DFT results

1. amorphous Si3N4, surface groups: 4.3 NH2/nm² + 4.3 NH/nm², tricarbonyl(trimethylenemethane)ruthenium adsorbed on a full inhibitor layer of trichloro(propyl)silane (bound by Si(nPr)Cl3 + H* → SiC3H7Cl2* + HCl; 2.6 per nm²), less one molecule per cell,, 1.16 nm² periodic slab model: r2SCAN+rVV10 (remark: one patch of a glass that a learned potential made; the slab has a lower form) shortest distance from the molecule's C to an inhibitor's Cl 3.37 Å, height of the precursor's Ru above the undisturbed layer's top heavy atom 1.8 Å, net Bader charge of the adsorbed molecule -0.02 e